Computed values

Compound	Space group	Theory	E_form [eV/atom]
HfCd	No. 129	r²SCAN	-0.10